DFT results

At the r²SCAN level, an O atom (neighbours Ga at 1.82 Å (which has 4 O), Ga at 1.85 Å (3 O), Zn at 1.90 Å (4 O); 3.31 Å from the defect) at an O vacancy holding one H (charge 0; as H on metal; the missing O was bonded to 3 Ga; nearest metals Ga at 1.9 Å, Ga at 2.0 Å, Ga at 2.4 Å, Zn at 2.9 Å and Zn at 3.4 Å) in amorphous Ga-Zn oxide (Ga:Zn = 1:1) (remark: not checked against measurements; a learned potential made the glass; it may ionize in a larger cell; this form is never the stable one in HSE06) shows an isotropic ¹⁷O hyperfine coupling of -102 MHz, a principal ¹⁷O hyperfine value (smallest in size) of -96.0 MHz, a principal ¹⁷O hyperfine value (middle in size) of -96.0 MHz and a principal ¹⁷O hyperfine value (largest in size) of -115 MHz.
According to LAK on r²SCAN geometries, an O atom (neighbours Ga at 1.86 Å (which has 4 O), Ga at 1.87 Å (3 O), Ga at 2.04 Å (4 O); 2.04 Å from the defect) at an O vacancy holding one H (charge 0; as H on metal; the missing O was bonded to 2 Ga and 1 Zn; nearest metals Ga at 1.7 Å, Zn at 2.0 Å, Ga at 2.3 Å, Zn at 3.0 Å and Zn at 3.4 Å) in low-density non-crystalline InGaZnO4 (mass density 5.24 g/cm³) (remark: not checked against measurements; a learned potential made the glass; it may ionize in a larger cell; this form is never the stable one in HSE06) has an isotropic ¹⁷O hyperfine coupling of -54.4 MHz, a principal ¹⁷O hyperfine value (smallest in size) of -41.5 MHz, a principal ¹⁷O hyperfine value (middle in size) of -41.7 MHz and a principal ¹⁷O hyperfine value (largest in size) of -79.8 MHz.
According to HSE06 on r²SCAN geometries, an O atom (neighbours Ga at 1.82 Å (which has 3 O), Zn at 1.92 Å (4 O), Zn at 1.96 Å (4 O); 3.21 Å from the defect) at an O vacancy holding one H (charge 0; as H on metal; the missing O was bonded to 1 Ga and 2 Zn; nearest metals Zn at 1.6 Å, Ga at 1.9 Å, Zn at 1.9 Å, Zn at 3.1 Å and Zn at 3.5 Å) in amorphous Ga-Zn-O with Ga:Zn = 1:5 (remark: not checked against measurements; a learned potential made the glass; it may ionize in a larger cell; this form is never the stable one in HSE06) has an isotropic ¹⁷O hyperfine coupling of -49.2 MHz, a principal ¹⁷O hyperfine value (smallest in size) of -35.9 MHz, a principal ¹⁷O hyperfine value (middle in size) of -36.5 MHz and a principal ¹⁷O hyperfine value (largest in size) of -75.3 MHz.
At the HSE06 on r²SCAN geometries level, an O atom (neighbours Ga at 1.88 Å (which has 5 O), In at 2.14 Å (6 O), In at 2.33 Å (6 O), In at 2.44 Å (4 O); 3.51 Å from the defect) at an O vacancy with one H 2.4 Å away (charge 0; as H on metal; the missing O was bonded to 1 In and 2 Ga; the metals nearest to the vacant site are In at 1.8 Å, In at 2.4 Å, Ga at 2.6 Å, Zn at 3.0 Å and Ga at 3.5 Å) in amorphous In-Ga-Zn oxide (In:Ga:Zn = 2:1:1) (remark: not checked against measurements; a learned potential made the glass; this form is never the stable one in HSE06) shows an isotropic ¹⁷O hyperfine coupling of -34.1 MHz, a principal ¹⁷O hyperfine value (smallest in size) of -27.8 MHz, a principal ¹⁷O hyperfine value (middle in size) of -28.0 MHz and a principal ¹⁷O hyperfine value (largest in size) of -46.5 MHz.
At the LAK on r²SCAN geometries level, an O atom (neighbours Ga at 1.80 Å (which has 3 O), Ga at 1.84 Å (4 O), Zn at 2.00 Å (4 O); 2.81 Å from the defect) at an O vacancy (charge +1; the missing O was bonded to 2 Ga and 1 Zn; nearest metals Ga at 1.7 Å, Ga at 1.7 Å, Zn at 2.1 Å, Zn at 3.6 Å and Zn at 3.8 Å) in amorphous Ga-Zn-O with Ga:Zn = 2:1 (remark: not checked against measurements; a learned potential made the glass; this form is never the stable one in HSE06) shows an isotropic ¹⁷O hyperfine coupling of -37.3 MHz, a principal ¹⁷O hyperfine value (smallest in size) of -27.3 MHz, a principal ¹⁷O hyperfine value (middle in size) of -27.8 MHz and a principal ¹⁷O hyperfine value (largest in size) of -56.7 MHz.
According to LAK on r²SCAN geometries, an O atom (neighbours Zn at 2.09 Å (which has 5 O), Zn at 2.14 Å (5 O), In at 2.22 Å (6 O), In at 2.25 Å (5 O); 2.76 Å from the defect) at an O vacancy with one H 3.6 Å away (charge 0; as H on metal; the missing O was bonded to 3 In; the metals nearest to the vacant site are In at 2.0 Å, In at 2.0 Å, In at 2.7 Å, In at 3.4 Å and In at 3.5 Å) in amorphous In-Zn-O with In:Zn = 2:1 (remark: not checked against measurements; a learned potential made the glass; it may ionize in a larger cell; this form is never the stable one in HSE06) has an isotropic ¹⁷O hyperfine coupling of -41.5 MHz, a principal ¹⁷O hyperfine value (smallest in size) of -31.9 MHz, a principal ¹⁷O hyperfine value (middle in size) of -32.2 MHz and a principal ¹⁷O hyperfine value (largest in size) of -60.4 MHz.